Computed values

## gaseous SCl2⁺, doublet, cation of: sulfur dichloride
ωB97X-D3(BJ) results
Hirshfeld charge on the S atom: 0.49 e
Hirshfeld charge on each Cl atom: 0.26 e
Hirshfeld spin population on the S atom: 0.60
Hirshfeld spin population on each Cl atom: 0.20

## gaseous SO(OH)2⁻, doublet, in loosely held pieces, anion of: sulfurous acid
ωB97X-D3(BJ) results
Hirshfeld charge on the S atom: 0.04 e
Hirshfeld spin population on the S atom: 0.56

## gaseous SH(NEt2)⁺, doublet, cation of: (diethylamido)hydridosulfur
ωB97X-D3(BJ) results
Hirshfeld charge on the S atom: 0.31 e
Hirshfeld charge on the lone H on the central S: 0.12 e
Hirshfeld charge on the diethylamido ligand: 0.57 e
Hirshfeld spin population on the S atom: 0.39
Hirshfeld spin population on the lone H on the central S: 0.01
Hirshfeld spin population on the diethylamido ligand: 0.60

## gaseous SO2, name: sulfur dioxide
ωB97X-D3(BJ) results
Hirshfeld charge on the S atom: 0.49 e
Hirshfeld charge on each O atom: -0.24 e

## gaseous S(OH)(OEt), name: ethoxo(hydroxo)sulfur
ωB97X-D3(BJ) results
Hirshfeld charge on the S atom: 0.12 e
Hirshfeld charge on the hydroxo ligand: -0.05 e
Hirshfeld charge on the ethoxo ligand: -0.07 e

## gaseous SOF4⁻, doublet, anion of: thionyl tetrafluoride
ωB97X-D3(BJ) results
Hirshfeld charge on the S atom: 0.41 e
Hirshfeld charge on the O atom: -0.39 e
Hirshfeld charge on each F atom: -0.26 e
Hirshfeld spin population on the S atom: 0.40
Hirshfeld spin population on the O atom: 0.00
Hirshfeld spin population on each F atom: 0.15

## gaseous SO3, name: sulfur trioxide
ωB97X-D3(BJ) results
Hirshfeld charge on the S atom: 0.66 e
Hirshfeld charge on each O atom: -0.22 e

## gaseous SF⁺, triplet, cation of: sulfur monofluoride
ωB97X-D3(BJ) results
Hirshfeld charge on the S atom: 0.88 e
Hirshfeld charge on the F atom: 0.12 e
Hirshfeld spin population on the S atom: 1.72
Hirshfeld spin population on the F atom: 0.28

## gaseous SBr⁺, triplet, cation of: sulfur monobromide
ωB97X-D3(BJ) results
Hirshfeld charge on the S atom: 0.52 e
Hirshfeld charge on the Br atom: 0.48 e
Hirshfeld spin population on the S atom: 1.42
Hirshfeld spin population on the Br atom: 0.58

## gaseous SO2Br, name: bromodioxosulfur
ωB97X-D3(BJ) results
Hirshfeld charge on the S atom: 0.48 e
Hirshfeld charge on each O atom: -0.23 e
Hirshfeld charge on the Br atom: -0.01 e
Hirshfeld spin population on the S atom: 0.33
Hirshfeld spin population on each O atom: 0.17
Hirshfeld spin population on the Br atom: 0.32

## gaseous SOBr, name: bromooxosulfur
ωB97X-D3(BJ) results
Hirshfeld charge on the S atom: 0.29 e
Hirshfeld charge on the O atom: -0.23 e
Hirshfeld charge on the Br atom: -0.06 e
Hirshfeld spin population on the S atom: 0.55
Hirshfeld spin population on the O atom: 0.38
Hirshfeld spin population on the Br atom: 0.07

## gaseous SO2Br2⁻, doublet, anion of: dibromodioxosulfur
ωB97X-D3(BJ) results
Hirshfeld charge on the S atom: 0.38 e
Hirshfeld charge on each O atom: -0.33 e
Hirshfeld charge on each Br atom: -0.36 e
Hirshfeld spin population on the S atom: 0.21
Hirshfeld spin population on each O atom: 0.03
Hirshfeld spin population on each Br atom: 0.36

## gaseous SH(NEt2)⁻, doublet, in loosely held pieces, anion of: (diethylamido)hydridosulfur
ωB97X-D3(BJ) results
Hirshfeld charge on the S atom: -0.76 e
Hirshfeld spin population on the S atom: 0.02

## gaseous SF4Br⁻, singlet, anion of: bromotetrafluorosulfur
ωB97X-D3(BJ) results
Hirshfeld charge on the S atom: 0.42 e
least positive Hirshfeld charge on one F atom: -0.25 e
most positive Hirshfeld charge on one F atom: -0.10 e
Hirshfeld charge on the Br atom: -0.64 e

## gaseous SFBr, name: bromofluorosulfur
ωB97X-D3(BJ) results
Hirshfeld charge on the S atom: 0.12 e
Hirshfeld charge on the F atom: -0.11 e
Hirshfeld charge on the Br atom: -0.01 e

## gaseous SO2(OH), name: hydroxodioxosulfur
ωB97X-D3(BJ) results
Hirshfeld charge on the S atom: 0.51 e
least positive Hirshfeld charge on one lone O on the central S: -0.28 e
most positive Hirshfeld charge on one lone O on the central S: -0.25 e
Hirshfeld charge on the hydroxo ligand: 0.02 e
Hirshfeld spin population on the S atom: 0.44
lowest Hirshfeld spin population on one lone O on the central S: 0.21

## gaseous SF5⁺, singlet, cation of: sulfur pentafluoride
ωB97X-D3(BJ) results
Hirshfeld charge on the S atom: 0.79 e
least positive Hirshfeld charge on one F atom: 0.00 e
most positive Hirshfeld charge on one F atom: 0.07 e

## gaseous SF5Cl, name: chloropentafluorosulfur
ωB97X-D3(BJ) results
Hirshfeld charge on the S atom: 0.54 e
Hirshfeld charge on each F atom: -0.10 e
Hirshfeld charge on the Cl atom: -0.05 e